SevenNet-l3i5 (machine-learned potential) predicts that Sr<sub>2</sub>RuPbO<sub>6</sub> [#123] has a V/N of 14.2 Å^3/atom.
MACE-MPA-0 (machine-learned potential) gives MnRu4Sn3 [I4/mmm] a V/N of 15.9 Å^3/atom.
r2SCAN predicts that Zr<sub>6</sub>N [#162] (+1% uniaxial strain along [11-20]) has a V/N of 20.8 Å^3/atom.
HSE06+D3 gives C<sub>4</sub>H<sub>3</sub>RuO<sub>4</sub>P [#9] a V/N of 14.9 Å^3/atom.
r2SCAN gives CuAl6 [C2/m] (at 10 GPa) a V/N of 13.9 Å^3/atom.
LDA predicts that In<sub>2</sub>AlN<sub>3</sub> [#156] has a V/N of 13.5 Å^3/atom.
PBEsol gives SnSiAs<sub>2</sub> [#122] a V/N of 23.2 Å^3/atom.
SOGGA11 predicts that In5P2As3 [I-4m2] (+0.8% biaxial strain in the (110) plane) has a V/N of 28.0 Å^3/atom.
PBEsol predicts that Ca<sub>2</sub>YO<sub>3</sub> [#164] has a V/N of 13.4 Å^3/atom.
PBEsol predicts that Ba<sub>2</sub>Pd<sub>2</sub>TeSeO<sub>12</sub> [#5] has a V/N of 14.6 Å^3/atom.
r2SCAN+rVV10 predicts that C<sub>8</sub>H<sub>26</sub>Al<sub>2</sub>N<sub>4</sub> [#2] has a V/N of 8.1 Å^3/atom.
PET-OMat-S (machine-learned potential) gives Sr<sub>3</sub>NiO [#221] a V/N of 26.7 Å^3/atom.
r2SCAN predicts that MgHgSeTe [P3m1] has a V/N of 31.2 Å^3/atom.
PBEsol gives CeZnPb [#194] a V/N of 23.9 Å^3/atom.
PBEsol predicts that EuCo<sub>2</sub>Sb<sub>2</sub> [#139] has a V/N of 19.5 Å^3/atom.
GAM predicts that Na2H4InO4Br [P4/nmm] has a V/N of 14.5 Å^3/atom.